DFT results

[r2SCAN+rVV10] adsorbed HCOOH on a bare α-Al2O3 (0001) surface, molecularly adsorbed at 0.73 per nm² (remark: at best metastable, as a reacted form is lower in r2SCAN+rVV10): surface preparation energy (distortion to the adsorption geometry) = 0.33 eV, adsorbate strain energy (distortion/interaction analysis) = 0.10 eV, E_int between the deformed adsorbate and surface = -1.96 eV, dispersion component of the adsorption energy from the nonlocal correlation functional = -0.17 eV, adsorption-induced change in zero-point energy = 0.07 eV, highest harmonic wavenumber of the adsorbate = 3682 cm^-1
[PBEsol] single Co adatom on one layer of pseudomorphic Cu on Ru(0001) (remark: not checked against measurements; the added element's arrangement is assumed): Ed (hopping, easiest direction) = 0.066 eV, adatom–substrate atom exchange barrier = 0.087 eV